First-principles data

We ran DFT-r2SCAN on ordered Cd$_{0.4}$Hg$_{0.4}$Zn$_{0.2}$Se [R3m, #160] (-1.2% biaxial strain parallel to (10$\bar{1}$0)) (remark: without LO-TO splitting) and found that its highest Γ-point phonon frequency is 223 1/cm.